DFT results

At the DD-RSH-CAM level, Li(Sb) in alpha-antimony telluride shows a d_min(Li–Te), q = -2 of 2.89 angstrom and an off-center displacement of Li (charge state -2) of 0.04 angstrom.